DFT results

When Cu on Ga's site next to O on As's site in zinc-blende GaAs [F-43m] (charge -1, atom: O with 3 Ga at 2.01 Å, part of the defect) is calculated with PBEsol ΔSCF on r²SCAN geometries (remark: such values missed their lab check; one k-point can split like atoms by about 0.3 eV; less sure, as charge may have moved towards the hole), the O 1s XPS chemical shift vs. O on the As site (q = +1) is -0.40 eV.
When an O atom (of a hydroxyl; neighbours Zn at 1.97 Å (which has 4 O), Zn at 2.00 Å (4 O), Zn at 2.05 Å (4 O); H at 1.017 Å; 1.02 Å from the defect) at two interstitial H from a split H2 (charge 0; as one H on metal and a hydroxyl; the metals nearest to either H are Zn at 1.6 Å, Zn at 2.3 Å, Zn at 2.4 Å, Zn at 2.4 Å and Zn at 2.6 Å) in In-Zn-O in the amorphous phase (In:Zn at. ratio 1:3) is calculated with HSE06 ΔSCF on r²SCAN geometries (remark: a learned potential made the glass), the O 1s chemical shift in binding energy, referenced to the average of all O sites in the defect-free film is 2.10 eV.
We ran HSE06 ΔSCF on r²SCAN geometries on an O atom (neighbours Zn at 2.02 Å (which has 4 O), In at 2.14 Å (6 O), In at 2.18 Å (6 O)) in In-Zn-O in the amorphous phase (In:Zn at. ratio 1:2) (pristine structure from quench run 5) (remark: not checked against measurements; a learned potential made the glass) and found that its O 1s chemical shift in binding energy, referenced to the average of all O sites in the defect-free film is 0.02 eV.
When an O atom (bonded to Mo; accepting an H bond from N; one of 2 alike) of intact adsorbed MoO2Cl2 on GaN(10-10) with coadsorbed NH2 and H, one on each first-layer Ga and N atom, respectively (adsorption density 1.01 nm⁻²) is calculated with r²SCAN ΔSCF on r²SCAN+rVV10 geometries (remark: not checked against measurements; less sure, as electrons probably drifted into a level that the hole pulls down), the O 1s core-level shift (CLS) from the line of O bound to Mo in gas-phase MoO2Cl2 is -3.62 eV and the final-state relaxation contribution to the O 1s chemical shift from oxygen bonded to molybdenum in the free MoO2Cl2 molecule is -1.51 eV.
We ran LAK ΔSCF on r²SCAN geometries on an O atom (neighbours Ga at 1.82 Å (which has 4 O), Ga at 1.91 Å (4 O), Zn at 1.99 Å (4 O); 3.55 Å from the defect) at interstitial H (charge -1; as H on metal; nearest metals Ga at 1.7 Å, In at 1.9 Å, Zn at 2.8 Å, Zn at 2.9 Å and Zn at 3.2 Å) in In-Ga-Zn oxide (amorphous, 1:1:2 metal atomic ratio) (remark: not checked against measurements; a learned potential made the glass; usually not the lowest form at this charge; without the cell's charged background, about 0.2 eV higher per unit of positive charge) and found that its O 1s chemical shift in binding energy, referenced to the average of all O sites in the defect-free film is 0.26 eV.
When an O atom (bonded to 3 In at 2.03 to 2.16 Å; 3.0 Å from the defect's centre; 4.2 Å into the amorphous In2O3 from the interface) at an O vacancy (charge 0; 1.3 Å into the amorphous In2O3 from the interface) in a stack of bilayer of a-HfO2 on top of a-In2O3 is calculated with HSE06 ΔSCF (remark: atoms' shifts narrowly missed their lab check; one small model of the interface), the ΔBE(O 1s) vs. the interior mean of defect-free amorphous In2O3 is -0.84 eV.
When an O atom (in OH; bonded to H, and to 3 Ti of the surface) of reacted acetic acid (split into C2H3O (on Ti) and OH (on Ti)) on bare Ti(0001) (coverage 0.84 per nm²) is calculated with RPBE ΔSCF on r²SCAN+rVV10 geometries (remark: not checked against measurements; other products may be lower), the O 1s CLS with the bare substrate's work function added, vs. gaseous AcOH (O site bonded to H and C) is -2.99 eV.
When an O atom (in C11H10Co2O5; bonded to C; one of 5 alike) of the adsorbed product of the step CCTBA → CO* + C11H10Co2O5* (CCTBA dissociates at its Co-C bond) on pristine α-Al2O3(0001) (adsorption density 0.73 nm⁻²) is calculated with HSE06 ΔSCF on r²SCAN+rVV10 geometries (remark: not checked against measurements; the product may have lower forms; less sure, as electrons probably drifted into a level that the hole pulls down), the core-level O 1s binding-energy shift (relative to O bonded to C in gaseous CCTBA) is -1.27 eV.
When an O atom (neighbours Ga at 1.94 Å (which has 5 O), Ga at 2.09 Å (6 O), In at 2.22 Å (5 O), In at 2.24 Å (6 O)) in In-Ga-O in the amorphous phase (In:Ga at. ratio 1:1) (pristine structure from quench run 5) is calculated with LAK ΔSCF on r²SCAN geometries (remark: not checked against measurements; a learned potential made the glass), the O 1s chemical shift in binding energy, referenced to the average of all O sites in the defect-free film is 0.34 eV.
We ran r²SCAN ΔSCF on an O atom (neighbours Ga at 1.94 Å (which has 4 O), Ga at 1.97 Å (4 O), Zn at 2.05 Å (4 O), In at 2.28 Å (6 O); 3.81 Å from the defect) at an O vacancy with one H 3.6 Å away (charge -1; as H on metal; the missing O was bonded to 2 In and 2 Zn; the metals nearest to the vacant site are In at 1.8 Å, In at 2.1 Å, Zn at 2.3 Å, Zn at 2.4 Å and In at 3.5 Å) in In-Ga-Zn oxide (amorphous, 1:1:4 metal atomic ratio) (remark: not checked against measurements; a learned potential made the glass; it may ionize in a larger cell; metals trap two of the electrons, and in HSE06 such forms are almost never as stable as charge +1; without the cell's charged background, about 0.2 eV higher per unit of positive charge) and found that its O 1s chemical shift in binding energy, referenced to the average of all O sites in the defect-free film is 0.39 eV.
We ran HSE06 ΔSCF on r²SCAN+rVV10 geometries on an O atom (bonded to H and C, and to Ga of the surface; donating an H bond to O) of intact adsorbed iPrOH on clean (010) surface of β-Ga2O3 (adsorption density 0.73 nm⁻²) (remark: not checked against measurements; the surface is metastable, as it has a lower form) and found that its O 1s BE shift vs. O bound to H and C in IPA vapor is 0.14 eV.
We ran HSE06 ΔSCF on an O atom (bonded to 3 Hf at 2.05 to 2.12 Å; 0.3 Å from the defect's centre; 3.1 Å into the monoclinic HfO2 from the interface) at an O vacancy (charge +2; 3.4 Å into the monoclinic HfO2 from the interface) in a stack of layer of (001)-oriented m-HfO2 with an amorphous SiO2 underlayer (remark: atoms' shifts narrowly missed their lab check; one small model of the interface; atoms move off their sites; the defect has rebonded away from its first site) and found that its shift in the oxygen 1s binding energy from its average in the interior of the monoclinic HfO2 in the structure without the defect is 0.64 eV.
When a surface O atom (bonded to O and 4 La; 2.2 Å below the adsorbate-free surface's top heavy atom) beside reacted F2 (split into 2 × F (on La)) on bare hexagonal La2O3(0001) (coverage 0.83 per nm²) is calculated with r²SCAN ΔSCF on r²SCAN+rVV10 geometries (remark: its lab check passed, but had no case like this; the substrate's O line converged slowly; other products may be lower; a little less sure, as it converged slowly), the XPS chemical shift of O 1s from the substrate component is 3.04 eV and the O 1s final-state shift vs. the substrate line is 0.40 eV.
We ran r²SCAN ΔSCF on r²SCAN+rVV10 geometries on an O atom (bonded to H and P; donating an H bond to O) of intact adsorbed BuPO3H2 on amorphous SiO2 with 4.1 F per nm² (coverage 0.69 per nm²) (remark: not checked against measurements; one small patch, and a learned potential made the glass; the surface is metastable, as it has a lower form) and found that its core-level O 1s binding-energy shift (relative to O bonded to H and P in gaseous BuPO3H2) is 0.34 eV, its initial-state part of the O 1s shift (relative to O bonded to H and P in gaseous BuPO3H2) is 1.51 eV and its final-state (screening) part of the O 1s shift (relative to O bonded to H and P in gaseous BuPO3H2) is -1.17 eV.
When a Si_Zr-La_Zr pair in m-ZrO2 (charge -1, atom: O with 3 Zr at 2.04 to 2.16 Å, 3.2 Å from the defect) is calculated with r²SCAN ΔSCF (remark: such values missed their lab check), the O 1s core-level shift relative to the same site in the perfect crystal is -1.06 eV, the ΔE_B(O 1s) relative to the perfect-crystal O site average is -0.84 eV, the initial-state contribution to the O 1s core-level shift relative to the same site in the perfect crystal is -0.99 eV and the final-state term of the O 1s CLS (referenced to the equivalent site in the defect-free bulk) is -0.07 eV.
When an O atom (neighbours Ga at 1.85 Å (which has 4 O), Ga at 1.91 Å (5 O), In at 2.10 Å (5 O); 3.71 Å from the defect) at an O vacancy holding one H (charge -1; as H on metal; the missing O was bonded to 1 In and 2 Ga; nearest metals Ga at 1.7 Å, In at 1.8 Å, Ga at 2.2 Å, Ga at 3.2 Å and Ga at 3.3 Å) in In-Ga-O in the amorphous phase (In:Ga at. ratio 1:5) is calculated with LAK ΔSCF on r²SCAN geometries (remark: not checked against measurements; a learned potential made the glass; metals trap two of the electrons, and in HSE06 such forms are almost never as stable as charge +1; without the cell's charged background, about 0.2 eV higher per unit of positive charge), the O 1s chemical shift in binding energy, referenced to the average of all O sites in the defect-free film is -0.20 eV.
When an O atom (bonded to 1 Zn at 1.98 Å and 2 Hf at 2.02 to 2.04 Å; 2.2 Å from the defect's centre; 1.5 Å into the amorphous HfO2 from the interface) at an O vacancy with added NH (charge +2; 0.4 Å into the amorphous In3GaZn2O8 from the interface) in a stack of bilayer of a-HfO2 on top of a-In3GaZn2O8 is calculated with PBEsol ΔSCF on HSE06 geometries (remark: atoms' shifts narrowly missed their lab check; one small model of the interface; includes a wider rearrangement of the stack; the passivant doesn't stay bonded at the defect; a lower structure may be missing), the ΔE_B(O 1s) relative to the same atom in the defect-free system is 0.54 eV, the O 1s ΔBE, initial-state part (with defect minus without, same atom) is 0.45 eV and the final-state relaxation contribution to the O 1s BE shift vs. the same atom with no defect is 0.09 eV.
We ran HSE06 ΔSCF on an O atom (bonded to 1 Si at 1.60 Å and 1 Hf at 2.00 Å with an angle of 101°; 2.3 Å from the defect's centre; 1.4 Å into the amorphous SiO2 from the interface) at interstitial H (charge -1; 2.5 Å into the amorphous SiO2 from the interface) in a stack of amorphous Hf0.5Zr0.5O2 on amorphous SiO2 (remark: atoms' shifts narrowly missed their lab check; one small model of the interface) and found that its ΔE_B(O 1s) relative to the same atom in the defect-free system is -0.31 eV.
When an O atom (in C12H9Co2O6; bonded to C, and to Ru of the surface; O-C 1.24 Å, O-surface Ru 2.19 Å; one of 2 alike) of reacted dicobalt hexacarbonyl tert-butylacetylene (split into C12H9Co2O6 (on O and Ru) and H (on Ru)) on Ru(0001) surface with a 1/4 ML p(2×2) oxygen adlayer in hcp hollow sites (adsorption density 0.57 nm⁻²) is calculated with PBEsol ΔSCF on r²SCAN+rVV10 geometries (remark: not checked against measurements; other products may be lower), the ΔE_B(O 1s) + Φ(adsorbate-free surface), relative to gaseous Co2(CO)6(HC≡CtBu), O bonded to C is -3.22 eV.
We ran PBEsol ΔSCF on r²SCAN+rVV10 geometries on an O atom (bonded to C) of intact adsorbed CO2 on bare Si0.5Ge0.5(100) in the p(2×2) buckled-dimer reconstruction (adsorption density 0.82 nm⁻²) (remark: not checked against measurements; one random arrangement of the alloy; less sure, as electrons probably drifted into a level that the hole pulls down) and found that its O 1s core-level shift (CLS) from the line of O bound to C in gas-phase CO2 is -5.30 eV.